Formula  Symmetry  Case  Method  Remark  Result
rock-salt AsY  Fm$\bar{3}$m  -  DFT-r2SCAN  without LO-TO splitting  highest zone-center phonon 177 cm-1
ordered W$_{0.5}$Mo$_{0.5}$STe  P$\bar{6}$m2  [0001] axis strained by +1%, remaining dimensions unchanged  PBE+D3(BJ)  -  energy relative to the unstrained cell 0.340 meV/atom; uniaxial stress, positive in tension 0.653 GPa